Computed values

[rev-vdW-DF2//r2SCAN+rVV10] clean TiN(100) surface, reaction C6H4N3* + H2 → benzotriazole + H* at a full inhibitor layer of benzotriazole (bound by benzotriazole → C6H4N3* + ½ H2; 5.0 per nm²), 1.78 nm² of surface per supercell (remark: r2SCAN+rVV10 missed its lab check on layers' densities and losses): transition-state energy relative to the adsorbed state = 0.52 eV, energy of the transition state with respect to the separated reactants = 0.39 eV, ΔE_rxn (separated reactants → adsorbed products) = -0.07 eV, ΔE_rxn (separated reactants → separated products) = 1.65 eV, byproduct desorption energy, E_des = 1.73 eV
[optB88-vdW//r2SCAN+rVV10] H-covered Si0.5Ge0.5(100)-(2×1) in which both atoms of every dimer carry one H each, reaction MoO2Cl2 → MoO2Cl2* (in which the surface's Ge-Si bond parts), 1.22 nm² of surface per supercell (remark: r2SCAN+rVV10 missed its lab check on barriers; a spin crossing wasn't calculated; one random arrangement of the alloy): transition-state energy relative to the adsorbed state = 0.90 eV, energy of the transition state with respect to the separated reactants = 0.37 eV